| formula | space group | case | theory | result |
|---|---|---|---|---|
| LaNi5As3 | Cmcm | interstitial H | r2SCAN | net cell magnetic moment change ΔM for one added H atom 0.00 Bohr magnetons |
| monoclinic KAlTi3O8 | Cm | (001) slab | r2SCAN | surface energy 0.94 J/m² |
| Bi2MgO5 | Pbca | - | r2SCAN | total magnetic moment per atom 0.00 Bohr magnetons per atom |
| monoclinic LiBiBr4 | C2/m | - | HSE06 | theoretical band-gap energy 3.05 eV |